Zn₄Hg₄SeSTe₆ (P1) (+2.4% (001) biaxial strain) was studied in DFT-r2SCAN, where its a-axis lattice constant equals 8.640 angstrom, its lattice constant b equals 8.647 angstrom, its lattice parameter c equals 8.664 angstrom, its density equals 6.548 g/cm3, its mean distance to the closest neighbouring atom equals 2.609 angstrom and its distance from selenium to the closest atom in its first coordination shell equals 2.497 angstrom.
Within DFT-r2SCAN, NiRhMo₂ (Pmmn) (+1.5% (001) biaxial strain) is found to have an a-axis lattice constant of 4.419 angstrom, a lattice constant b of 5.388 angstrom, a lattice parameter c of 4.704 angstrom, a density of 10.48 g/cm3, a mean distance to the closest neighbouring atom of 2.641 angstrom and a distance from rhodium to the closest atom in its first coordination shell of 2.672 angstrom.
Within DFT-r2SCAN, NbLuN₂ (P6₃/mmc) is found to have an a-axis lattice constant of 3.149 angstrom, a lattice parameter c of 10.90 angstrom, a density of 10.50 g/cm3 and a mean distance to the closest neighbouring atom of 2.260 angstrom.
Within DFT-HSE06, Sn₃Si₂GeN₈ (Cm) (P = 10 GPa) is found to have an a-axis lattice constant of 10.20 angstrom, a lattice constant b of 5.956 angstrom, a lattice parameter c of 5.887 angstrom, a density of 6.778 g/cm3 and a mean distance to the closest neighbouring atom of 1.884 angstrom.
Zn₂CuBa (Cmcm) (uniaxial strain ∥ [100]: +1.5%) was studied in DFT-r2SCAN, where its a-axis lattice constant equals 4.182 angstrom, its lattice constant b equals 11.71 angstrom, its lattice parameter c equals 7.452 angstrom, its density equals 6.035 g/cm3, its mean distance to the closest neighbouring atom equals 2.667 angstrom and its distance from zinc to the closest atom in its first coordination shell equals 2.508 angstrom.
Within DFT-r2SCAN, GaAl₃Au₂Rh₄Mn₂Ti₄ (Fmm2) is found to have an a-axis lattice constant of 8.478 angstrom, a lattice constant b of 8.493 angstrom, a lattice parameter c of 12.59 angstrom, a density of 9.214 g/cm3, a mean distance to the closest neighbouring atom of 2.597 angstrom and a distance from aluminum to the closest atom in its first coordination shell of 2.592 angstrom.
Ga₂In₂BAs₅ (Cm) (uniaxial strain ∥ [100]: +2%) was studied in DFT-HSE06, where its a-axis lattice constant equals 13.51 angstrom, its lattice constant b equals 3.970 angstrom, its lattice parameter c equals 9.857 angstrom, its density equals 5.441 g/cm3, its mean distance to the closest neighbouring atom equals 2.356 angstrom and its distance from indium to the closest atom in its first coordination shell equals 2.576 angstrom.
wurtzite MgSe (P6₃mc) (uniaxial strain ∥ [11̄00]: -0.75%) was studied in DFT-PBEsol, where its a-axis lattice constant equals 4.199 angstrom, its lattice parameter c equals 6.796 angstrom, its density equals 3.287 g/cm3, its mean distance to the closest neighbouring atom equals 2.565 angstrom, its distance from selenium to the closest atom in its first coordination shell equals 2.565 angstrom and its maximum first-shell bond length around selenium equals 2.575 angstrom. Measurements on unstrained MgSe (cubic) find a density of 4.2 g/cm³. Measurements on unstrained MgSe (hexagonal, P63mc) find a = 4.145, c = 6.723 Å.
Ni₅PtCo (R3m) was studied in DFT-r2SCAN, where its a-axis lattice constant equals 2.555 angstrom, its lattice parameter c equals 42.91 angstrom, its density equals 11.25 g/cm3 and its mean distance to the closest neighbouring atom equals 2.472 angstrom.
Within DFT-r2SCAN, Hf₂Ge (I4/mcm) (uniaxial strain ∥ [110]: +3%) is found to have an a-axis lattice constant of 6.672 angstrom, a lattice parameter c of 5.259 angstrom, a density of 12.20 g/cm3, a mean distance to the closest neighbouring atom of 2.773 angstrom, a distance from germanium to the closest atom in its first coordination shell of 2.630 angstrom and a maximum first-shell bond length around germanium of 2.870 angstrom. Experiment gives unstrained Hf2Ge (CuAl2 type, I4/mcm) a = 6.574, c = 5.361 Å.
Ag₄TeSe₅ (I4/m) was studied in DFT-r2SCAN, where its a-axis lattice constant equals 8.856 angstrom, its lattice parameter c equals 5.572 angstrom, its density equals 7.249 g/cm3 and its mean distance to the closest neighbouring atom equals 2.743 angstrom.
Zn₂Pt₃V (P4/mmm) (-0.8% (001) biaxial strain) was studied in DFT-r2SCAN, where its a-axis lattice constant equals 2.763 angstrom, its lattice parameter c equals 11.07 angstrom, its density equals 15.07 g/cm3, its mean distance to the closest neighbouring atom equals 2.669 angstrom, its distance from platinum to the closest atom in its first coordination shell equals 2.669 angstrom and its maximum first-shell bond length around platinum equals 2.763 angstrom.
SrCaMg4O6 (C2/m) (+1% biaxial strain in the (001) plane) was studied in DFT-HSE06, where its a-axis lattice constant equals 5.316 angstrom, its lattice constant b equals 10.60 angstrom, its lattice parameter c equals 5.235 angstrom, its density equals 3.706 g/cm3, its mean distance to the closest neighbouring atom equals 2.112 angstrom and its distance from calcium to the closest atom in its first coordination shell equals 2.618 angstrom.
Ni₄Ti₃ (R3̄) (P = 6 GPa) was studied in DFT-r2SCAN, where its a-axis lattice constant equals 11.04 angstrom, its lattice parameter c equals 4.962 angstrom, its density equals 7.196 g/cm3, its mean distance to the closest neighbouring atom equals 2.414 angstrom, its distance from nickel to the closest atom in its first coordination shell equals 2.404 angstrom and its maximum first-shell bond length around nickel equals 3.046 angstrom. Experiment gives Ni4Ti3 (R-3) at ambient pressure a = 11.24, c = 5.077 Å (hexagonal cell).
Within DFT-r2SCAN, Co₅V₄Sb₅ (I4̄) is found to have an a-axis lattice constant of 9.026 angstrom, a lattice parameter c of 5.747 angstrom, a density of 7.853 g/cm3, a mean distance to the closest neighbouring atom of 2.397 angstrom, a distance from vanadium to the closest atom in its first coordination shell of 2.349 angstrom and a maximum first-shell bond length around vanadium of 2.499 angstrom.
ZrHf₂Ba₂O₈ (C2/m) was studied in DFT-r2SCAN, where its a-axis lattice constant equals 12.55 angstrom, its lattice constant b equals 6.533 angstrom, its lattice parameter c equals 5.555 angstrom, its density equals 6.620 g/cm3, its mean distance to the closest neighbouring atom equals 2.148 angstrom and its lattice parameter β (conventional cell) equals 110.4 degrees.